Computed values

Formula & Case & Functional & Remark & Switching barrier E$_{b}$ [meV per formula unit] & ΔE(reversed − initial), same dopant site occupancy [meV per formula unit] & ½ΔP on switching, c-axis component [μC/cm2] \\
\hline
cation-codoped polar orthorhombic Hf$_{0.5}$Zr$_{0.5}$O$_{2}$ containing Sc (3.12% of cation sites) and P (3.12% of cation sites) & stress-free boundary conditions, one quasirandom Hf$_{15}$Zr$_{15}$ScPO$_{64}$ simulation cell, whole-cell polarization switching that swaps polar and spacer layers & DFT (PBEsol) & not checked against measurements & 81.6 & -4.5 & 48.5 \\